DFT results

According to transition-state theory on HSE06-D3(BJ)//r²SCAN+rVV10, the reaction [C4H12NSi]* + Ru(PhEt)(Et-chd) → [C4H12NSi]Ru(PhEt)* + Et-chd (Ru(PhEt)(Et-chd) = (1-ethyl-1,4-cyclohexadiene)(ethylbenzene)ruthenium) at a full inhibitor layer of bis(dimethylamino)dimethylsilane (bound by SiMe2(NMe2)2 + H* → SiC4H12N* + C2H7N; 2.1 per nm²), less one molecule per cell, on amorphous SiO2 with 4.1 OH/nm² (in-plane cell area 1.45 nm², pressure of the gas 10 Pa) (remark: not checked against measurements; a spectator ligand has slipped on or left its metal; from a constrained structure, not a true saddle; one patch of a glass that a learned potential made; the reference layer relaxed to a lower form; the slab has a lower form; the true top may be higher; with estimated vibrations) has a log10 of the rate constant of the reaction from the adsorbed state in s⁻¹ (250 °C) of -23.1.

At the transition-state theory on rev-vdW-DF2//r²SCAN+rVV10 level, the reaction [C2H3O2]* + MoO2Cl2 → Cl* + [C2H3O2]MoO2Cl* at a full inhibitor layer of acetic acid (bound by AcOH → C2H3O2* + ½ H2; 7.4 per nm²) on bare W(110) (1.48 nm² cell, gas at 10 Pa) (remark: not checked against measurements; an unconfirmed saddle; the adsorbed precursor is ionized, so this holds only at about one per cell; with estimated vibrations) shows a log10 of the rate constant of the reaction from the adsorbed state in s⁻¹ (400 °C) of -5.0.

At the transition-state theory on HSE06-D3(BJ)//r²SCAN+rVV10 level, the reaction N-H* + MoO2(acac)2 → N-MoO(OH)(acac)2* (MoO2(acac)2 = bis(acetylacetonato)dioxomolybdenum) on a-Si3N4 with 4.3 NH2/nm² and 4.3 NH/nm² (in-plane cell area 2.33 nm², pressure of the gas 10 Pa) (remark: r2SCAN+rVV10 missed its lab check on sticking probabilities; its edge-sharing tetrahedra may be unusually reactive; one patch of a glass that a learned potential made; the slab has a lower form; with estimated vibrations) shows a log10 of the rate constant of the reaction from the adsorbed state in s⁻¹ (250 °C) of 2.7.

According to transition-state theory on ωB97M-V//r²SCAN+rVV10, the reaction Ge-H* + Si2H6 → Ge-SiH2(SiH3)* + H2 on dimerized (100) face of Si0.5Ge0.5 (2×1 reconstruction, every dimer atom singly H-terminated) (in-plane cell area 1.22 nm², pressure of the gas 10 Pa) (remark: r2SCAN+rVV10 missed its lab check on sticking probabilities; one random arrangement of the alloy) has a log10 of the rate constant of the reaction from the adsorbed state in s⁻¹ (250 °C) of -9.6.

According to transition-state theory on optB88-vdW//r²SCAN+rVV10, the reaction O-[C4H12NSi]* + MoO2Br2 → O-MoOBr2(O[C4H12NSi])* at a full inhibitor layer of bis(dimethylamino)dimethylsilane (bound by SiMe2(NMe2)2 + H* → SiC4H12N* + C2H7N; 1.8 per nm²) on amorphous Al2O3 with 7.2 OH/nm² (in-plane cell area 1.11 nm², pressure of the gas 10 Pa) (remark: not checked against measurements; from a constrained structure, not a true saddle; one patch of a glass that a learned potential made; the slab has a lower form; with estimated vibrations) has a log10 of the rate constant of the reaction from the adsorbed state in s⁻¹ (400 °C) of -4.5.

At the transition-state theory on HSE06-D3(BJ)//r²SCAN+rVV10 level, the reaction Hf(NMe2)4 → Hf(NMe2)3* + NMe2* (Hf(NMe2)4 = tetrakis(dimethylamido)hafnium) on amorphous InGaZnO4 with 6.9 OH per nm² (1.16 nm² cell, gas at 10 Pa) (remark: r2SCAN+rVV10 missed its lab check on sticking probabilities; a lower, reacted state exists; crowded by its periodic images; one patch of a glass that a learned potential made; the saddle may be that of another motion; the slab has a lower form; with estimated vibrations) shows a log10 of the rate constant of the reaction from the adsorbed state in s⁻¹ (250 °C) of 3.2.

At the transition-state theory on rev-vdW-DF2//r²SCAN+rVV10 level, the reaction HfCp(NMe2)3 → Hf(C5H5)(NMe2)2* + NMe2* (HfCp(NMe2)3 = (cyclopentadienyl)tris(dimethylamido)hafnium) at a full inhibitor layer of pivalic acid (bound by tBuCOOH → C5H9O2* + ½ H2; 3.4 per nm²) on clean Cu(111) (in-plane cell area 1.48 nm², pressure of the gas 10 Pa) (remark: not checked against measurements; a structure isn't fully relaxed; from a constrained structure, not a true saddle; the inhibitors move aside, over an unknown barrier; with estimated vibrations) shows a log10 of the rate constant of the reaction from the adsorbed state in s⁻¹ (250 °C) of -27.2.

At the transition-state theory on HSE06-D3(BJ)//r²SCAN+rVV10 level, the reaction Ru(tmm)(CO)3 → Ru(tmm)(CO)2* + CO (Ru(tmm)(CO)3 = tricarbonyl(trimethylenemethane)ruthenium) at a full inhibitor layer of ethanol (bound by EtOH + OH* → C2H5O* + H2O; 4.7 per nm²), less one molecule per cell, on amorphous Ta2O5 with 4.7 OH/nm² (in-plane cell area 1.27 nm², pressure of the gas 10 Pa) (remark: not checked against measurements; a higher saddle may lie on the way; from a constrained structure, not a true saddle; one patch of a glass that a learned potential made; the constraint may raise the top; the slab has a lower form; with estimated vibrations) shows a log10 of the rate constant of the reaction from the adsorbed state in s⁻¹ (250 °C) of -22.0.

At the transition-state theory on optB88-vdW//r²SCAN+rVV10 level, the reaction [C5H6O2]H* + HfCpCl3 → [C5H6O2]Hf(C5H5)Cl2* + HCl (HfCpCl3 = trichloro(cyclopentadienyl)hafnium) at a full inhibitor layer of acetylacetone (enol) (bound by Hacac → C5H7O2* + ½ H2; 2.5 per nm²) on bare Ru(0001) (1.57 nm² cell, gas at 10 Pa) (remark: not checked against measurements; from a constrained structure, not a true saddle; the products lie above the transition state; with estimated vibrations) shows a log10 of the rate constant of the reaction from the adsorbed state in s⁻¹ (250 °C) of 6.7.

According to transition-state theory on rev-vdW-DF2//r²SCAN+rVV10, the reaction Mo(NtBu)2(NMe2)2 → Mo(NtBu)(NMe2)2* + NtBu* (Mo(NtBu)2(NMe2)2 = bis(tert-butylimido)bis(dimethylamido)molybdenum) at a full inhibitor layer of (dimethylamino)trimethylsilane (bound by SiMe3(NMe2) → SiC5H14N* + ½ H2; 2.0 per nm²) on bare Mo(110) (1.54 nm² cell, gas at 10 Pa) (remark: not checked against measurements; from a constrained structure, not a true saddle; its electronic state is in doubt; the inhibitors move aside, over an unknown barrier; with estimated vibrations) has a log10 of the rate constant of the reaction from the adsorbed state in s⁻¹ (250 °C) of -34.5.

According to transition-state theory on optB88-vdW//r²SCAN+rVV10, the reaction O-H* + HfCl4 → O-HfCl3* + HCl at a full inhibitor layer of butylphosphonic acid (bound by BuPO3H2 + OH* → PC4H10O3* + H2O; 3.4 per nm²) on amorphous TiO2 with 4.1 OH/nm² (in-plane cell area 1.46 nm², pressure of the gas 10 Pa) (remark: not checked against measurements; a surface atom is drawn up, over an unknown barrier; from a constrained structure, not a true saddle; one patch of a glass that a learned potential made; with estimated vibrations) has a log10 of the rate constant of the reaction from the adsorbed state in s⁻¹ (250 °C) of -17.6.

According to transition-state theory on rev-vdW-DF2//r²SCAN+rVV10, the reaction Si-H* + PH3 → Si-PH2* + H2 on Si(100)-(2×1), with one H on each dimer atom (1.18 nm² cell, gas at 10 Pa) (remark: this method missed its lab check on sticking probabilities; with estimated vibrations) has a log10 of the rate constant of the reaction from the adsorbed state in s⁻¹ (250 °C) of -7.5.